First-principles data

Compound, Space group, System, Theory, Remark, Result
tetragonal diplatinum silicide, I4/mmm, "free-standing 0.45 nm diameter [100] nanowire, 4 atoms/cell, cell formula Pt₂Si₂", PBEsol + non-self-consistent spin-orbit coupling on rescaled r2SCAN geometries, -, smearing-broadened DOS(E_F) for an in-gap Fermi level 0.375 states/(eV atom)
"Y/Cl co-doped o-ZrO₂ (nonpolar Pbcn, Y on 6.25% of cation sites, Cl on 3.12% of anion sites)", -, "fully relaxed, single Zr₃₀Y₂O₆₂Cl₂ SQS", HSE06 on r2SCAN+rVV10 geometries, not checked against measurements, "energy difference from the polar Pca2_1 phase, E − E(Pca2_1) 18.3 meV per formula unit"
"amorphous multicomponent oxide with In, Ga and Zn cations in a mole ratio of 2:1:1", -, "O atom (neighbours In at 2.10 Å (which has 5 O), In at 2.12 Å (5 O), In at 2.25 Å (6 O), In at 2.41 Å (6 O)), pristine, quenched model 5, 1 eV broadening, energies calibrated against the measured ZnO peak", r2SCAN with half a core hole, not checked against measurements; a learned potential made the glass, "σ_peak (O K-edge absorption, 1st of 2 peaks) 1.53 Mb; σ_peak (O K-edge, 2nd of 2 peaks) 0.87 Mb"
bare Cu(111), -, "surface Cu atom (bonded to 9 Cu, and to Si of the adsorbate; level with the adsorbate-free surface's top heavy atom) beside intact adsorbed SiCl3, coverage 1.14 per nm²", PBEsol ΔSCF on r2SCAN+rVV10 geometries, "its lab check passed, but had no case like this", "Cu 2p3/2 core-level binding energy (CLBE, Fermi-level reference, aligned to one measured peak) 933.22 eV; Cu 2p3/2 BE shift from the substrate signal 0.41 eV"
amorphous InGaZnO₄ with a surface OH density of 6.9 nm⁻², -, "band of the Ga-O stretch of OH bonded to Ga (one mode per cell) at the reacting site after the step O-H* + SiMe3(NMe2) → O-SiMe3* + HNMe2, simulation cell of 1.2 nm²", PBEsol, "not checked against measurements; one small patch, and a learned potential made the glass; the product may have lower forms", I_IR per cell (E ⊥ surface) 7.0 km/mol
wurtzite AlN, P63mc, "interstitial N next to interstitial N, charge -1, C1 symmetry, local vibrational mode: the highest of 3 found about its light atoms, mainly a stretch of N-N", r2SCAN, "the defect has a further local mode, which wasn't calculated", ¹⁴N → ¹⁵N isotope shift of the harmonic frequency with both defect N atoms substituted -41.9 cm⁻¹
"PH3 adsorbed on hydroxylated α-Al2O3(1-102), with 4.1 terminal OH and 4.1 bridging OH per nm²", -, "coverage 0.82 per nm², intact", RPBE-D3//r2SCAN+rVV10, not checked against measurements, E_ads (negative for stable adsorption) -0.83 eV
polar orthorhombic ZrO₂ (space group Pca2₁), -, "on a (011) polar-phase template at 0% epitaxial strain, each phase in its own minimum-energy orientation", r2SCAN+rVV10, -, crystal volume per cation-sublattice site 33.90 Å³; average biaxial film stress σ_f (compressive negative) -0.1 GPa
tetragonal (P42/nmc) Hf0.5Zr0.5O2 with Sr on 6.25% of the cation sites and compensating vacancies on 3.12% of the O sites, -, "clamped to the polar phase's (111) plane at 0% biaxial strain, in its own lowest orientation, one quasi-random Hf15Zr15Sr2O62 cell", r2SCAN, "the same calculation in r2SCAN+rVV10 missed its lab check; the tetragonal cell is distorted, and is tetragonal only on average", ΔE relative to the polar Pca2_1 film -13.9 meV per formula unit
vacuum-separated Hf₀.₅Zr₀.₅O₂ (101) slab containing 5 cation planes and constructed from the tetragonal structure (space group P42/nmc), -, "indices defined for lattice constants 3.6, 3.6, 5.2 Å, hafnium and zirconium occupying alternate planes, double-sided adsorption with 3 H₂O per side in a 45 Å² cell", LDA on r2SCAN+rVV10 geometries, the same calculation in r2SCAN+rVV10 missed its lab check; the bare film is only metastable; it may have no barrier to the lower form; only metastable, binding energy per adsorbed H₂O relative to the pristine film (negative for favorable binding) -1.544 eV
reaction Ru(C2H5)Cp(CO)2* → Ru(C2H5)Cp(CO)* + CO* on Ru(10-15) precovered with 8.9 O per nm², -, A = 1.69 nm², harmonic transition-state theory on optB88-vdW//rev-vdW-DF2, "the same calculation in rev-vdW-DF2 missed its lab check on clean surfaces' barriers; the layer has a lower arrangement that the search missed; the barrier may be too high, as the path starts above the reactants' lowest state; the layer rearranges into a higher form than its reference, and a lower one may exist; the search may have missed a lower arrangement of the layer; may be too fast, as any rise to the separated fragments isn't counted", "log10 of the probability of reaction per impinging gas molecule at 300 °C, provided the layer does not block it 0.0"
"perovskite BaTiO₃:Zn,Ta (1 Zn_Ti + 2 Ta_Ti per 8 f.u.)", -, "zero-stress geometry with Cm symmetry, lowest-energy atomic arrangement found, axes chosen so that a_pc ≤ b_pc ≤ c_pc", r2SCAN+rVV10, "not checked against measurements; the cell is polar, so this may be a frozen ferroelectric's response; includes local shifts around the defects", P_ion (formal charges) 15.3 μC cm⁻²